Compound, Symmetry, Method, Result
La2MnIr4As3, P-4m2, r²SCAN, Fermi-level DOS including spin-orbit effects 0.48 per eV per atom
Ca3Mn2SbO9, P-1, r2SCAN+U, Fermi-level DOS including spin-orbit effects 0.03 per eV per atom
Zr2V3Pt, P6_3/mmc, r²SCAN, Fermi-level DOS including spin-orbit effects 0.72 per eV per atom; cohesion energy calculated with SO coupling 5.50 eV atom⁻¹
Fe2WAl, P4/mmm, r²SCAN, Fermi-level DOS including spin-orbit effects 0.45 per eV per atom; cohesion energy calculated with SO coupling 5.13 eV atom⁻¹